[r2SCAN+rVV10] monoclinic PtNiS4 (space group C2/m): ε′(633 nm) = 7.9, imaginary permittivity ε″ at 633 nm = 20
[r2SCAN meta-GGA] orthorhombic Pt2Ca2Si3 (space group Cmcm): mean atomic volume = 18.3 Å^3/atom
[r2SCAN meta-GGA] CsCl-type ZnPr: Pr 5d orbital occupancy per atom = 2.7, barycentre of the filled part of the Pr 5d band referenced to the Fermi energy = -1.55 eV, Zn 3d orbital occupancy per atom = 9.9, barycentre of the filled part of the Zn 3d band referenced to the Fermi energy = -7.23 eV
[r2SCAN meta-GGA] hexagonal Pt8LaBaB2 (space group P6/mmm): unscreened plasma energy of the conduction electrons = 3.61 eV, unscreened plasma energy (minimum over polarisation directions) = 2.62 eV, energy of the lowest-lying plasmon = 20.36 eV, total solar absorptance of an opaque surface = 43 %, VLT (10 nm film) = 23 %, width of the hyperbolic frequency range = 0.00 eV